- C interstitial near the nitrided SiO$_{2}$/4H-SiC interface on the polar faces, 1.2 Å into the amorphous SiO2 from interface 1, the Si face, (0001), of 4H-SiC against nitrided SiO2, bonded to 1 C + 1 H at charge +2, bonded to 1 C + 1 H + 2 Si at charge -2: HSE (remark: one site in one model; a metastable level; the defect moves or rebonds away from this site; this method missed its lab check) vertical transition level for charge -2 to -1 above the VBM of 4H-SiC 2.36 eV, reorganisation energy released in charge state -1 after vertical charge transition from -2 0.73 eV, ΔQ = (Σ m$_{i}$ ΔR_i²)^½ between charge states -1 and -2 1.7 amu^½ Å